{"compound": "amorphous-phase Hf2Si2O5N2", "system": "reaction Hf-N + H2 → Hf-H + H-N of one molecule with one Hf-N bond, d(Hf–N) = 2.05 Å at one site picked for a low product energy, attacked Hf coordination 3 N + 3 O, leaving N coordination 1 Si + 2 Hf, ∠ to bond 116° and 130°", "method": "PBE0-D3(BJ) on r2SCAN+rVV10 geometries", "remark": "a learned potential made the glass", "calculated band gap Eg at Γ of the pristine host (no molecule present) [eV]": 4.96, "calculated band gap Eg of the simulation cell (Γ point, pre-reactive complex) [eV]": 4.91}